formula, space group, functional, ΔE_hull [meV atom⁻¹], E_coh [eV per atom], density [g/cm3], formation energy with SOC [eV per atom]
TlY(SeO4)2, C2/m, r²SCAN, 0.0, 4.33, 4.41, -1.475